Simulation summary

crystal  symmetry  system  theory  remark  result
zinc-blende InP  F-43m  vacancy of In next to a vacancy of P, in its lowest form at each charge  HSE06  -  ΔEf (q = -2, EF = E_VBM) at a hydrostatic volume change ΔV/V0 = -1.5% -217 meV; ΔEf (q = -2, EF = E_VBM) at a hydrostatic volume change ΔV/V0 = +1.5% 174 meV; formation energy relative to the unstrained crystal at -2% biaxial strain in the (001) plane, most stable orientation, defect charge -2, Fermi energy at the valence band edge -564 meV; formation energy relative to the unstrained crystal at +2% biaxial strain in the (001) plane, most stable orientation, defect charge -2, Fermi energy at the valence band edge -130 meV; formation energy at -1% strain under [110] uniaxial stress relative to the unstrained crystal, charge state -2, energetically most favourable orientation, Fermi level at the valence band maximum -239 meV; formation energy at +1% strain under [110] uniaxial stress relative to the unstrained crystal, charge state -2, energetically most favourable orientation, Fermi level at the valence band maximum -30 meV
splitting of SiH(CH₃)₂* into co-products SiHCH₃* and CH₃* on the (0001) face of ruthenium  -  -  harmonic transition-state theory on r²SCAN+rVV10//rev-vdW-DF2  the same calculation in rev-vdW-DF2 missed its lab check on barriers  base-10 logarithm of the forward reaction rate constant in s⁻¹ at 200 °C 8.5; base-10 logarithm of the forward reaction rate constant in s⁻¹ at 300 °C 9.3; base-10 logarithm of the forward reaction rate constant in s⁻¹ at 400 °C 9.8